Computed values

When Na$_{5}$PS (#123) is calculated with DD-r2SCANH, the calculated smallest direct gap is 2.118 eV.
We ran DFT (r2SCAN) on Sr$_{2}$N$_{2}$H (#15) and found that its lowest optical phonon at the zone centre (negative if imaginary) is 95.31 cm⁻¹.
We ran HSE03 on LaLiAuAg intermetallic (#160) and found that its calculated band gap is 0.00 eV.
When TiGeO$_{4}$ (#119) is calculated with r2SCAN+D3(BJ)-ATM, the formation energy is -2.54 eV per atom.
When Al$_{4}$S$_{4}$BrClI$_{2}$ (#1) is calculated with SG4, the mean electron effective mass is 0.55 electron masses.
We ran hybrid DFT (HSE06) on Ca2AuO2Br (R-3m) (-4.5% biaxial strain in the (0001) plane, other dimensions held) and found that its calculated smallest direct gap is 3.858 eV, its energy relative to the unstrained cell is 41.11 meV/atom and its mean in-plane stress, positive in tension is -8.066 GPa.
We ran rMGGAC on SrAsH (R3m) and found that its hole mass (harmonic mean over directions) is 0.342 m_e.
We ran DFT (PBEsol) on Sn$_{3}$Si$_{6}$C (#8) and found that its formation energy is 0.28 eV per atom.